Calculated properties

PBEsol predicts that Au substituting for Co in LaCo [R-3m] (1 in 14) has a substitution energy of -0.51 eV.
PBEsol predicts that the Lu_Y defect in wakefieldite (YVO4) (1 in 6) has a substitution energy of 0.36 eV.
SevenNet-0 (machine-learned potential) gives Ga substituting for Si (next to 1 Hf, 5 Si, 1 Ta and 3 V) in HfTaVSi6 [P2] (1 in 24) a substitution energy of 0.29 eV.
PBEsol predicts that the Y_Ba defect (site 1 of 2) in BaTiO3 [C222_1] (1 in 6) has a substitution energy of 0.05 eV.